Simulation summary

## Cd3Se2Te [Cc], (010) surface, 11.4 Å film
HISS results
ionization energy: 6.31 eV

## Ca2MoAgO6 [C2/m]
DFT (PBEsol) results
density of states within about 0.4 eV of the Fermi level: 0.238 states/eV per atom